{"formula": "surface reaction CH₃CH₂I_ads → CH₂CH₂I_ads + H_ads on Mo(110) with 5.3 × 10¹⁴ cm⁻² of preadsorbed Br", "case": "A = 1.12 nm²", "xc": "harmonic transition-state theory on optB88-vdW//rev-vdW-DF2", "remark": "the same calculation in rev-vdW-DF2 missed its lab check on clean surfaces' barriers; the layer rearranges into a higher form than its reference, and a lower one may exist; any barrier to entering the layer is left out; the saddle is mainly another motion than the bond's breaking; further bonds break past the saddle", "log10 of the reaction probability per collision from the gas (300 °C, if the layer doesn't block it)": 0.0}
{"formula": "HCHO(a) → HCO(a) + H(a) on Ru(0001) precovered with 1.3 hexafluoroacetylacetonato ligands/nm²", "case": "1.59 nm² cell, hfac: hexafluoroacetylacetonate", "xc": "harmonic transition-state theory on r2SCAN+rVV10//rev-vdW-DF2", "remark": "the same calculation in rev-vdW-DF2 missed its lab check on clean surfaces' barriers; any barrier to entering the layer is left out", "log10 of the reaction probability per collision from the gas (300 °C, if the layer doesn't block it)": 0.0}
{"formula": "the reaction Ir(cod)(Cp)* → Ir(cyclo[CCH2CH2CHCHCH2CH2CH])(Cp)* + H* on Ir(211) precovered with 7.7 NH per nm²", "case": "1.82 nm² cell, cod: 1,5-cyclooctadiene", "xc": "harmonic transition-state theory on optB88-vdW//rev-vdW-DF2", "remark": "the same calculation in rev-vdW-DF2 missed its lab check on clean surfaces' barriers; any barrier to entering the layer is left out; may be too fast, as any rise to the separated fragments isn't counted", "log10 of the reaction probability per collision from the gas (300 °C, if the layer doesn't block it)": -3.4}